First-principles data

## orthorhombic KSnAsS₅ (No. 55)
r2SCAN+rVV10 results
mean Bader basin volume (K): 22.8 Å³
mean Bader basin volume (Sn): 15.2 Å³
mean Bader basin volume (As): 20.3 Å³
mean Bader basin volume (S): 29.8 Å³

## Sr3Fe2MoO9 (P-3m1)
r2SCAN+U results
mean Bader basin volume (Sr): 15.9 Å³
mean Bader basin volume (Fe): 7.3 Å³
mean Bader basin volume (Mo): 8.1 Å³
mean Bader basin volume (O): 12.7 Å³

## hexagonal Er₆MnTe₂ (No. 189)
r2SCAN+rVV10 results
mean Bader basin volume (Er): 21.4 Å³
mean Bader basin volume (Mn): 30.7 Å³
mean Bader basin volume (Te): 37.4 Å³

## Fe2NiPd9 (P4/mmm)
DFT (r2SCAN) results
mean Bader basin volume (Fe): 10.7 Å³
mean Bader basin volume (Ni): 11.3 Å³
mean Bader basin volume (Pd): 15.4 Å³

## AgAlGeSe4 (I-4)
r2SCAN+rVV10 results
mean Bader basin volume (Ag): 22.7 Å³
mean Bader basin volume (Al): 6.4 Å³
mean Bader basin volume (Ge): 15.7 Å³
mean Bader basin volume (Se): 33.3 Å³

## orthorhombic LaPdSnGe (No. 63)
DFT (r2SCAN) results
mean Bader basin volume (La): 23.7 Å³
mean Bader basin volume (Pd): 20.6 Å³
mean Bader basin volume (Sn): 31.6 Å³
mean Bader basin volume (Ge): 18.1 Å³

## monoclinic CsRbMgPb (No. 11)
DFT (r2SCAN) results
mean Bader basin volume (Cs): 46.9 Å³
mean Bader basin volume (Rb): 35.8 Å³
mean Bader basin volume (Mg): 22.3 Å³
mean Bader basin volume (Pb): 81.3 Å³

## monoclinic Sr₃WN₄ (No. 15)
DFT (r2SCAN) results
mean Bader basin volume (Sr): 19.0 Å³
mean Bader basin volume (W): 12.7 Å³
mean Bader basin volume (N): 20.4 Å³

## SrPt2SnSb (P21/m)
DFT (r2SCAN) results
mean Bader basin volume (Sr): 19.1 Å³
mean Bader basin volume (Pt): 26.6 Å³
mean Bader basin volume (Sn): 21.3 Å³
mean Bader basin volume (Sb): 23.6 Å³

## monoclinic ordered Cs₀.₂Rb₀.₈F (No. 12)
DFT (r2SCAN) results
mean Bader basin volume (Cs): 34.8 Å³
mean Bader basin volume (Rb): 26.6 Å³
mean Bader basin volume (F): 18.3 Å³

## monoclinic K₃NaHf₂S₆ (No. 12)
DFT (r2SCAN) results
mean Bader basin volume (K): 20.6 Å³
mean Bader basin volume (Na): 8.9 Å³
mean Bader basin volume (Hf): 12.6 Å³
mean Bader basin volume (S): 31.6 Å³

## monoclinic Sc₃Se₄ (No. 12)
DFT (r2SCAN) results
mean Bader basin volume (Sc): 10.9 Å³
mean Bader basin volume (Se): 31.9 Å³

## hexagonal Co₂Al₅ (No. 194)
DFT (r2SCAN) results
mean Bader basin volume (Co): 27.7 Å³
mean Bader basin volume (Al): 7.8 Å³

## hexagonal burnt lime (CaO) (No. 194)
DFT (r2SCAN) results
mean Bader basin volume (Ca): 11.8 Å³
mean Bader basin volume (O): 15.8 Å³

## monoclinic C₁₂H₁₆N₂O₆S₂ (No. 14)
r2SCAN+rVV10 results
mean Bader basin volume (C): 10.9 Å³
mean Bader basin volume (H): 4.8 Å³
mean Bader basin volume (O): 17.1 Å³
mean Bader basin volume (N): 12.6 Å³
mean Bader basin volume (S): 5.1 Å³

## tetragonal CeMnPuO₆ (No. 102)
r2SCAN+U results
mean Bader basin volume (Ce): 16.0 Å³
mean Bader basin volume (Mn): 8.3 Å³
mean Bader basin volume (Pu): 15.3 Å³
mean Bader basin volume (O): 14.3 Å³